Computed values

formula; symmetry; system; method; remark; result
TiSi2; -; (010) thin film, ~10 Å thick; PBEsol; -; WF 4.67 eV
SnSi2Ge3; P3m1, trigonal; S_Ge center (next to 1 Ge and 3 Sn), on 1 of 12 sublattice sites; LDA; -; density of states N(E) averaged over approximately E_F ± 0.4 eV 0.206 states/eV per atom
delta-HfN; -; C_N center, on 1 of 16 sublattice sites; PBEsol; -; "lattice parameter along the a axis 4.514 angstrom; mean distance between the dopant and its 6 nearest neighbours 2.242 angstrom; ΔV/V (per-atom volumes) 0.473 %"
ZrSnS2Se2; Pm, monoclinic; -; r2SCAN+rVV10; doubtful; density of states N(E) averaged over approximately E_F ± 0.4 eV 0.123 states/eV per atom
Hf3GeO8; P-43m; Y substituting for Hf, 1 in 6; revPBE; -; theoretical E_LUMO − E_HOMO 0.000 eV
BaSrGe2O6; P4/mmm, tetragonal; -; PBE; doubtful; density of states N(E) averaged over approximately E_F ± 0.4 eV 0.036 states/eV per atom
WMo3Se4Te4; P3m1, trigonal; Bi_Te center (site 1 of 4), on 1 of 12 sublattice sites; PBE+D3(BJ); -; substitution energy 1.20 eV
Na2MnCl4(010) surface; Pbam, orthorhombic; 6.0 Å thick film; PBE+U; -; net magnetic moment μ 0.71 μB per atom
Cs2SnI6 double perovskite(111) surface; -; 7.0 Å thick film; PBE; -; conduction band minimum below the vacuum level 5.06 eV
Pt5S2Se8; P1, triclinic; Cr_Pt center (site 1 of 5), on 1 of 10 sublattice sites; PET-OMat-S (machine-learned potential); doubtful: it includes the strain energy of another functional's geometry; substitution energy -0.04 eV
HfSnS4(110) surface; Imma, orthorhombic; 5.2 Å thick film; PBE0@PBE; -; theoretical E_g 2.96 eV
Ni2PtFe3; C2/m; -; PBEsol; -; net magnetic moment μ 1.62 μB per atom